DFT results

According to DFT-r2SCAN, Ag$_2$ZnSnCl$_6$ [R3] has an electron density of states mass of 2.1 m_e, an effective density of conduction states at 300 K of 7.6e+19 per cm³, a distance to the next conduction band of 0.76 eV, a hole mass of 1.8 m_e, a hole density of states mass of 3.7 m_e and an effective density of valence states at 300 K of 1.8e+20 per cm³. According to r2SCAN+rVV10, RbPuGe$_2$Cl$_8$ [P$\bar{1}$] has an electron density of states mass of 12 m_e, an effective density of conduction states at 300 K of 1e+21 per cm³, a distance to the next conduction band of its spin of 0.02 eV, a distance to the conduction bottom of the other spin of 1.46 eV, a hole density of states mass of 19 m_e and an effective density of valence states at 300 K of 2.1e+21 per cm³. At the r2SCAN+rVV10 level, CsBe$_2$Cl$_5$ [C2] shows an electron density of states mass of 0.54 m_e, an effective density of conduction states at 300 K of 1e+19 per cm³, a distance to the next conduction band of 0.48 eV, a hole mass of 7.9 m_e, a hole density of states mass of 15 m_e and an effective density of valence states at 300 K of 1.5e+21 per cm³. According to r2SCAN+rVV10, C$_5$H$_5$ClN$_2$ [P2$_1$/c] has an electron density of states mass of 14 m_e, an effective density of conduction states at 300 K of 1.3e+21 per cm³, a distance to the next conduction band of 0.00 eV, a hole mass of 4.5 m_e, a hole density of states mass of 6.9 m_e and an effective density of valence states at 300 K of 4.6e+20 per cm³.